First-principles data

PET-OMAD-S (machine-learned potential) run on La2Ni2GeAs in #187, neutral Ge on the As site, 24-atom supercell, referenced to the pure elements finished: E_f = 1.04 eV
r²SCAN+rVV10 run on (0 0 1) Co4Ni5 surface in #139, 5.2-Å-thick slab finished: near-Fermi-level density of states (DOS, window half-width ≈ 0.2 eV) = 0.856 states/eV per atom, spin polarisation near the Fermi level = -70.67 %, maximum site-projected spin moment = 2.118 μ_B
DFT (r2SCAN) run on CaYCu2Ge2 in P-3m1, (11-20) surface, 4.2 Å film finished: average nearest-neighbor distance = 2.569 Å, slab thickness between the outermost nuclei = 2.816 Å, minimum distance between any two atoms = 2.438 Å
hybrid DFT (HSE06) run on Zn3Ga2Si3N8 in #35, neutral Zn on the Ga site (next to 2 N), 32 atoms per supercell finished: computed energy separation between the highest filled and lowest empty states = 0.000 eV
PBEsol+DMFT run on RhCo3Al4 in #123 finished: maximum long-time d-shell magnetic moment in the paramagnetic phase = 0.184 μ_B, largest instantaneous d-shell magnetic moment = 1.333 μ_B
DFT-LDA run on Ti2Ni in #227, substitutional Lu impurity at the Ti site (14-fold site), 1-in-16 replacement finished: near-Fermi-level density of states (DOS, window half-width ≈ 0.4 eV) = 1.507 states/eV per atom
DFT (r2SCAN) run on (1 1 0) Pt5Pd3 surface in #123, 9.8-Å-thick slab finished: surface energy σ = 1.97 J m-2
PET-MAD-S 1.6 (machine-learned potential) run on Ca2Pt2Sn in #71 finished: formation enthalpy = -0.99 eV atom⁻¹
DFT (PBEsol) run on Zr3C2N, (10-10) film, about 8 Å thick ({211} on the underlying cubic axes), with Si for the outermost C finished: near-Fermi-level density of states (DOS, window half-width ≈ 0.2 eV) = 0.537 states/eV per atom
DFT (PBEsol) run on Ti2Cr2C3N in #166 finished: computed VBM–CBM gap = 0.00 eV
DFT (r2SCAN) run on Ca2CuGa3Al4 in #21, substitutional Hg impurity at the Ga site (5-fold site), 1-in-9 replacement finished: a = 5.900 Å, lattice constant b = 5.910 Å, lattice constant c = 11.12 Å, ⟨dNN⟩ (dopant site, 5-fold coordination) = 2.670 Å, relative variation of the volume per atom = 0.856 %
optPBE-vdW run on Al6C3N2 in #166, substitutional Fe impurity at the Al site (next to 3 C), 1-in-24 replacement (remark: doubtful) finished: substitutional energy = 2.37 eV